Task: estimate the G0W0 from r²SCAN, with spin-orbit coupling where it matters, at 300 K result for strontium metatantalate (space group Amm2).
Answer: G0W0 electron density-of-states effective mass 1.69 m0

Task: estimate the G0W0 from r²SCAN, with spin-orbit coupling where it matters, at 300 K result for cubic barium zirconium oxide (space group Pm-3m) (start: r²SCAN, carriers: electrons).
Answer: G0W0 electron density-of-states effective mass 0.99 m0

Task: estimate the G0W0 from r²SCAN, with spin-orbit coupling where it matters, at 300 K result for KNbS2 (space group P-6m2).
Answer: G0W0 electron density-of-states effective mass 3.25 m0

Task: estimate the G0W0 from r²SCAN, with spin-orbit coupling where it matters, at 300 K result for K8Bi3Ta5O24 (space group R-3m).
Answer: G0W0 electron density-of-states effective mass 0.65 m0